DFT results

| Compound | Symmetry | Case | Theory | Result |
|---|---|---|---|---|
| tetragonal LaRu₂Si₂ | I4/mmm | - | r2SCAN+rVV10 | bulk modulus 132 GPa |
| Ag2MnSiO4 | Pmn21 | - | HSE06 | calculated band gap 1.66 eV |
| orthorhombic SrLa₂O₄ | Pnma | - | r2SCAN | energy of formation -3.44 eV per atom |
| Ti3W2C4N | Pmma | - | r2SCAN | shear modulus 229 GPa; Young's modulus 556 GPa |
| monoclinic Be₂BPN₄ | Pc | - | r2SCAN | energy of formation -1.18 eV per atom |
| tetragonal ZnAl₂Se₄ | I4̄ | neutral Se vacancy (V_Se), Se-rich | r2SCAN+rVV10 | defect formation energy 3.57 eV |
| tetragonal K₂LiCuTe₂(001) | P4̄m2 | - | HSE06, as a correction to r2SCAN+rVV10 | ionisation energy by HSE06 2.69 eV; electron affinity by HSE06 at the most stable face 0.33 eV |
| tetragonal Co₂IrPd₅Pt₂ | P4/mmm | - | r2SCAN | energy above competing phases 70 meV/atom |
| monoclinic HfMo₇(021) | C2/m | - | r2SCAN | work function 4.17 eV |
| tetragonal Cu₃PTe₄ | I4̄2m | - | r2SCAN+rVV10 | net moment 0.00 μB per atom |
| LiGdSi2N4 | I-4 | - | r2SCAN+U ΔSCF, scaled to measurement | estimated energy of Ce³⁺'s lowest 4f-5d absorption 2.81 eV |
| orthorhombic NbCoAl | Pnma | - | r2SCAN | net moment 0.53 μB per atom |
| wolframite-type InVO₄(111) | - | - | r2SCAN+rVV10 | surface energy 1.07 J/m² |
| monoclinic PdCr₂O₆ | P2/m | - | r2SCAN | bulk modulus 227 GPa |
| orthorhombic HgCd₂Se₂S(110) | Cmc2₁ | - | band alignment in G0W0 (on r2SCAN's bands) | ionisation energy by G0W0 at the most stable face 6.60 eV; electron affinity by G0W0 5.32 eV |
| tetragonal HfGe₇Se₁₆ | P4̄ | - | r2SCAN+rVV10 | bulk modulus 22 GPa |
| monoclinic In₆Se₇ | P2₁/m | neutral In vacancy (V_In), In-rich | r2SCAN+rVV10 | defect formation energy 0.75 eV |
| tetragonal TaZnGa₂ | P4/mmm | - | PBEsol | bulk modulus 139 GPa |
| tetragonal ZnAl₂GeSb₄(110) | P4̄2m | - | r2SCAN+rVV10 | surface energy 0.72 J/m² |
| tetragonal TiAg₂Al₅ | P4/mmm | - | r2SCAN | density 5.21 g/cm³; energy above competing phases 14 meV/atom; cohesive energy 3.78 eV/atom; states at Fermi level 0.19 per eV per atom |
| monoclinic KBa₃BiTe₂ | Cc | - | r2SCAN | calculated least direct gap 1.69 eV; calculated band gap with spin-orbit coupling 1.30 eV |
| ZrCo4B4 | P42/n | - | r2SCAN | volume 9.2 Å³ per atom |
| Sc4Sb2N3 | P-3m1 | (0001) surface | r2SCAN | surface energy 0.05 J/m² |
| tetragonal Th₅Ag₂Bi | I4/mcm | - | r2SCAN | volume 29.4 Å³ per atom |